First-principles data

At the RPBE level, Hf replacing Si in CoSi (cobalt monosilicide) (P2_13, no. 198) (remark: not checked against measurements) shows a formation energy relative to that of Hf's most stable site (extreme Co-rich limit, where a native defect costs no energy) of 0.00 eV, a formation energy relative to that of Hf's most stable site (extreme Si-rich limit, where a native defect costs no energy) of 0.00 eV and a formation energy relative to that of Hf's most stable site (chemical potentials midway between their two extremes) of 0.00 eV.